hexagonal KMo₂AgC₂ in P-6m2, #187, neutral C monovacancy, 24-atom cell, from the pure elements by DFT (LDA) (remark: doubtful: it includes the strain energy of another functional's geometry) => formation energy E_f 1.02 eV
cubic ZrTi₃N₄ in Pm-3m, #221, neutral Ti monovacancy, 32-atom cell, from the pure elements by DFT-PBEsol => formation energy E_f 3.57 eV
monoclinic MoSTe in Cm, #8, neutral S monovacancy (site 3 of 3), 27-atom cell, from the pure elements by MACE-MPA-0 (machine-learned potential) (remark: doubtful: it includes the strain energy of another functional's geometry) => formation energy E_f 3.00 eV
Be3Ga in P-6m2, neutral Ga vacancy, 48-atom cell, Be-rich by PET-OMat-S (machine-learned potential) => formation energy E_f -0.47 eV
HgZn3S4 in P-4m2, neutral Zn vacancy (site 1 of 2), under +1.2% of biaxial strain in the (001) plane (on the ordered crystal's own axes), 32-atom cell, from the pure elements by DFT-PBEsol => formation energy E_f 3.80 eV
orthorhombic GeSiO₄ in C222₁, #20, neutral F in an interstitial position, 24-atom cell, from the pure elements by SevenNet-l3i5 (machine-learned potential) => formation energy E_f 0.03 eV
tetragonal MoGeSi in I4mm, #107, neutral Mo monovacancy, 27-atom cell, from the pure elements by DFT-PBEsol => formation energy E_f 3.18 eV
monoclinic Y₂TaNbO₈ in C2, #5, neutral O self-interstitial, 24-atom cell, from the pure elements by MACE-MPA-0+D3(BJ) (machine-learned potential) => formation energy E_f 1.35 eV
monoclinic TaNbC in P2/m, #10, neutral Nb monovacancy, 24-atom cell, from the pure elements by SevenNet-0 (machine-learned potential) => formation energy E_f 3.88 eV
Al2SiO5 in Pnnm, neutral O vacancy (site 1 of 4), 32-atom cell, from the pure elements by r2SCAN+D3(BJ) (remark: doubtful: it includes the strain energy of another functional's geometry) => formation energy E_f 6.54 eV
tetragonal Ta₃TiC₄ in P4/mmm, #123, neutral Ti monovacancy, 32-atom cell, from the pure elements by DFT-PBEsol => formation energy E_f 6.03 eV
monoclinic HCrO₂ in Pm, #6, neutral Cr monovacancy, 32-atom cell, from the pure elements by DFT-PBEsol => formation energy E_f 3.91 eV
Mg8S4Se3Te in P3m1, neutral Te interstitial, 48-atom cell, from the pure elements by optB88-vdW (remark: doubtful: it includes the strain energy of another functional's geometry) => formation energy E_f 2.55 eV
cubic BaSrHfTiO₆ in F-43m, #216, neutral Hf monovacancy, 40-atom cell, from the pure elements by DFT-PBE => formation energy E_f 15.10 eV
B2 MgTl, neutral Mg monovacancy, 32-atom cell, Tl-rich by DFT (r2SCAN) (remark: doubtful: it includes the strain energy of another functional's geometry) => formation energy E_f 0.15 eV
rhombohedral RuPdSi₄ in R-3m, #166, neutral Ru monovacancy, 24-atom cell, from the pure elements by DFT-PBE (remark: doubtful: it includes the strain energy of another functional's geometry) => formation energy E_f 1.40 eV